First-principles data

formula & space group & expt. & theory & result \\
\hline
pyrochlore KOs2O6 & - & - & HSEsol & spin moment at the Os site 1.00 μ_B \\
BaEr2CuO5 & Pnma & static permittivity = 13.5 (ceramic, microwave frequency) & GGA-PBEsol & static εr 20.4 \\